Computed values

Compound; Space group; Method; Remark; Energy of mixing from CsPbCl3 and CsSrCl3 in the Pm-3m structure [meV/atom]
Cs3Sr2PbCl9; P-3m1; r²SCAN; doubtful: the cell and its end members may not have kept one structure; 4.464